Simulation summary

[DD-r2SCAN + one-dimensional multiphonon theory with HSE06 coupling] orthorhombic hafnium dioxide (Pca2_1), Ti-for-Hf substitution, net magnetization 1 μB (q = +1), 0 μB (q = 0) (remark: the same atoms are lower as another defect; from an extrapolated curve; near or past the s-wave limit, so it only shows fast capture; such values missed their lab check badly, and real capture can be far faster): direct nonradiative multiphonon hole capture cross section at T = 300 K, initial charge state 0 = 2.5e-14 cm²
[DD-r2SCAN + one-dimensional multiphonon theory with HSE06 coupling] zincblende Si0.5Ge0.5, defect pair of a B-for-Ge substitution and a Si-site vacancy, alloy with ordered site occupancy, spin-only moment 2 μ_B at charge state -1, 1 μ_B at charge state -2 (remark: the spin is unsure; the pair isn't bound at some charges; the carrier changes its orbital on the way; from an extrapolated curve; other routes probably dominate; such values missed their lab check badly, and real capture can be far faster): direct nonradiative multiphonon hole capture cross section at T = 300 K, initial charge state -2 = 5.2e-24 cm²
[HSE06 + one-dimensional multiphonon theory] 4H-silicon carbide (P6_3mc), Fe interstitial defect, net magnetization 3 μB (q = +1), 2 μB (q = 0), metastable geometry for q = 0 (remark: other routes probably dominate; depends on where the coupling is taken; such values missed their lab check badly, and real capture can be far faster): σn (direct multiphonon, 300 K, q = +1) = 1e-18 cm², σn (direct multiphonon, 150 K, q = +1) = 1.4e-18 cm², σn (direct multiphonon, 450 K, q = +1) = 1.1e-18 cm², direct multiphonon electron capture coefficient at 300 K for the defect in charge state +1 = 2e-11 cm³/s, activation energy of the electron capture cross-section near 300 K, charge state +1 = 0.00 eV
[HSE06 + one-dimensional multiphonon theory] monoclinic IGZO (P2/m), F interstitial defect, ordered cations, spin moment of 1 μB in the 0 charge state and 0 μB in the -1 charge state (remark: the carrier changes its orbital on the way; one vibration describes it poorly; from an extrapolated curve; other routes probably dominate; such values missed their lab check badly, and real capture can be far faster): direct nonradiative multiphonon hole capture cross section at T = 300 K, initial charge state -1 = 3.2e-15 cm², direct nonradiative multiphonon hole capture cross section at T = 150 K, initial charge state -1 = 4.1e-15 cm², direct nonradiative multiphonon hole capture cross section at T = 450 K, initial charge state -1 = 2.6e-15 cm², hole capture coefficient Cp at 300 K by direct multiphonon capture, initial charge state -1 = 2.6e-08 cm³/s, activation energy of the hole capture cross section near 300 K for charge state -1 = -0.01 eV
[r2SCAN + one-dimensional multiphonon theory with HSE06 coupling] baddeleyite (zirconium oxide), Co-for-Zr substitution, net magnetization 4 μB (q = -1), 3 μB (q = -2) (remark: the host also self-traps holes; from an extrapolated curve; other routes probably dominate; depends on where the coupling is taken; such values missed their lab check badly, and real capture can be far faster): direct nonradiative multiphonon hole capture cross section at T = 300 K, initial charge state -2 = 3.4e-16 cm²
[DD-r2SCAN + one-dimensional multiphonon theory with HSE06 coupling] beta-silicon nitride, H interstitial defect, net magnetization 1 μB (q = 0), 0 μB (q = -1), metastable geometry for q = 0 (remark: one charge is never the lowest (negative U); from an extrapolated curve; near or past the s-wave limit, so it only shows fast capture; such values missed their lab check badly, and real capture can be far faster): direct nonradiative multiphonon hole capture cross section at T = 300 K, initial charge state -1 = 1.7e-14 cm²
[HISS + one-dimensional multiphonon theory with HSE06 coupling] alpha-quartz silicon dioxide, S-for-O substitution, net magnetization 1 μB (q = +1), 0 μB (q = 0) (remark: such values missed their lab check badly, and real capture can be far faster): direct nonradiative multiphonon hole capture cross section at T = 300 K, initial charge state 0 = 2.2e-18 cm²
[r2SCAN + one-dimensional multiphonon theory with HSE06 coupling] wurtzite gallium(III) nitride (P6_3mc), Fe-for-Ga substitution, net magnetization 5 μB (q = 0), 4 μB (q = -1) (remark: one charge would lose its carrier to a band; this level is far from its measurements; other routes probably dominate; such values missed their lab check badly, and real capture can be far faster): σn (direct multiphonon, 300 K, q = 0) = 2.2e-23 cm²
[HISS + one-dimensional multiphonon theory with HSE06 coupling] wurtzite aluminum nitride (P6_3mc), Ge-for-N substitution, net magnetization 2 μB (q = +1), 1 μB (q = 0) (remark: the carrier changes its orbital on the way; from an extrapolated curve; other routes probably dominate; depends on where the coupling is taken; such values missed their lab check badly, and real capture can be far faster): direct nonradiative multiphonon hole capture cross section at T = 300 K, initial charge state 0 = 4e-24 cm²
[r2SCAN + one-dimensional multiphonon theory with HSE06 coupling] beta-gallia, O-site vacancy, O site with Ga coordination number 3 and average bond distance 1.91 Å, supercell moment 0 μB for charge +2, 1 μB for charge +1, metastable atomic arrangement for charge +2 (remark: one charge is never the lowest (negative U); one vibration describes it poorly; from an extrapolated curve; other routes probably dominate; near or past the s-wave limit, so it only shows fast capture; such values missed their lab check badly, and real capture can be far faster): σn (direct multiphonon, 300 K, q = +2) = 1.1e-15 cm²
[HSE06 + one-dimensional multiphonon theory] diamond cubic silicon, W interstitial defect, net magnetization 1 μB (q = +1), 0 μB (q = 0) (remark: from an extrapolated curve; other routes probably dominate; such values missed their lab check badly, and real capture can be far faster): direct nonradiative multiphonon hole capture cross section at T = 300 K, initial charge state 0 = 2.1e-17 cm², direct nonradiative multiphonon hole capture cross section at T = 150 K, initial charge state 0 = 5.1e-18 cm², direct nonradiative multiphonon hole capture cross section at T = 450 K, initial charge state 0 = 5.9e-17 cm², hole capture coefficient Cp at 300 K by direct multiphonon capture, initial charge state 0 = 3.3e-10 cm³/s, activation energy of the hole capture cross section near 300 K for charge state 0 = 0.06 eV
[r2SCAN + one-dimensional multiphonon theory with HSE06 coupling] α-aluminium oxide, C interstitial defect, net magnetization 1 μB (q = +1), 0 μB (q = 0), metastable geometry for q = +1 (remark: one charge is never the lowest (negative U); other routes probably dominate; such values missed their lab check badly, and real capture can be far faster): σn (direct multiphonon, 300 K, q = +1) = 1.1e-24 cm²
[HSE06 + one-dimensional multiphonon theory] diamond-cubic Ge (Fd-3m), N on Ge's site, net spin 1 μB at charge 0 and 0 μB at charge -1, in a metastable form at charge 0 (remark: from an extrapolated curve; such values missed their lab check badly, and real capture can be far faster): direct nonradiative multiphonon hole capture cross section at T = 300 K, initial charge state -1 = 6.9e-14 cm², direct nonradiative multiphonon hole capture cross section at T = 150 K, initial charge state -1 = 1.8e-13 cm², direct nonradiative multiphonon hole capture cross section at T = 450 K, initial charge state -1 = 4e-14 cm², hole capture coefficient Cp at 300 K by direct multiphonon capture, initial charge state -1 = 1.3e-06 cm³/s, activation energy of the hole capture cross section near 300 K for charge state -1 = -0.04 eV
[DD-r2SCAN + one-dimensional multiphonon theory with HSE06 coupling] BN (F-43m), O on N's site, net spin 1 μB at charge 0 and 0 μB at charge -1 (remark: one charge is never the lowest (negative U); such values missed their lab check badly, and real capture can be far faster): σn (direct multiphonon, 300 K, q = 0) = 1.1e-14 cm²